Bi<sub>3</sub>NbO<sub>7</sub> [C222<sub>1</sub>]; r2SCAN; mean electronic permittivity 6.34
Ge<sub>3</sub>P<sub>4</sub> [P-43m]; r2SCAN; mean electronic permittivity 14.06
CaMgSnF<sub>6</sub> [P312]; r2SCAN; mean electronic permittivity 2.49
TiP<sub>2</sub>O<sub>6</sub>F<sub>2</sub> [P-3m1]; r2SCAN+rVV10 and r2SCAN; mean electronic permittivity 3.19
Cu<sub>2</sub>GeS<sub>3</sub> [Cmc2<sub>1</sub>]; r2SCAN; mean electronic permittivity 10.25
HfSnGe<sub>2</sub>O<sub>7</sub> [C2]; r2SCAN; mean electronic permittivity 4.14
chalcopyrite AgGaSe2 [I-42d]; r2SCAN; mean electronic permittivity 7.77; vs experiment: electronic permittivity = 6.8 (chalcopyrite)
Mg<sub>2</sub>C<sub>3</sub> [Pnnm]; r2SCAN; mean electronic permittivity 5.10; mean static permittivity 10.1; mean polar phonon 75 meV; mean phonon 64 meV
Au2B2Se3S [C2]; r2SCAN; mean electronic permittivity 10.37
ZrIrBi [F-43m]; r2SCAN; mean electronic permittivity 18.31
orthorhombic inverse perovskite Ca<sub>3</sub>SiO [Pnma]; r2SCAN; mean electronic permittivity 13.83
Mg<sub>3</sub>Nb<sub>2</sub>O<sub>8</sub> [C2/m]; r2SCAN; mean electronic permittivity 3.50; mean static permittivity 8.4; mean polar phonon 82 meV; mean phonon 49 meV
AgBi<sub>2</sub>CuO<sub>2</sub>S<sub>2</sub> [P-4m2]; r2SCAN; mean electronic permittivity 10.10
Ta2W2O11 [C2]; r2SCAN; mean electronic permittivity 3.74
SnGe2Se3 [P3m1]; r2SCAN+rVV10 and r2SCAN; mean electronic permittivity 27.51
ZnInON [Pmc2<sub>1</sub>]; r2SCAN; mean electronic permittivity 6.95
SiS2-type BeBr<sub>2</sub>; r2SCAN; mean electronic permittivity 3.00; mean static permittivity 4.0; mean polar phonon 66 meV; mean phonon 28 meV
(H<sub>3</sub>O)In(HPO<sub>3</sub>)<sub>2</sub> [P6<sub>3</sub>mc]; r2SCAN+rVV10 and r2SCAN; mean electronic permittivity 2.58
AuIn<sub>5</sub>Te<sub>8</sub> [C2]; r2SCAN+rVV10 and r2SCAN; mean electronic permittivity 10.43
Tl2HgGeTe4 [I-42m]; r2SCAN+rVV10 and r2SCAN; mean electronic permittivity 14.04
Ba<sub>4</sub>HfTi<sub>3</sub>O<sub>12</sub> [I4mm]; r2SCAN; mean electronic permittivity 5.25
AgIn<sub>5</sub>Te<sub>4</sub>Se<sub>4</sub> [P-42m]; r2SCAN (remark: By 300 K the gap moves by over half of itself, which is too much for a theory of second order); mean electronic permittivity 8.60; mean static permittivity 12.2; mean polar phonon 19 meV; mean phonon 15 meV
BiSb<sub>3</sub>Te<sub>3</sub>S<sub>3</sub> [Cm]; r2SCAN+rVV10 and r2SCAN; mean electronic permittivity 18.44
AgTaF<sub>6</sub> [P4<sub>2</sub>/mcm]; r2SCAN; mean electronic permittivity 2.47